Simulation summary

According to HISS, nitrogen substituting for oxygen near the interface of amorphous HfO<sub>2</sub> on amorphous In<sub>3</sub>GaZn<sub>2</sub>O<sub>8</sub> (2.6 Å deep in a-In<sub>3</sub>GaZn<sub>2</sub>O<sub>8</sub>, measured from interface 1) (remark: one site in one model; the glass itself may hold the carrier; includes a wider rearrangement of the stack; its depth differs with its charge; the same calculation in HSE06 missed its lab check) has a +4/-1 CTL referenced to the VBM of amorphous In<sub>3</sub>GaZn<sub>2</sub>O<sub>8</sub> of 2.30 eV.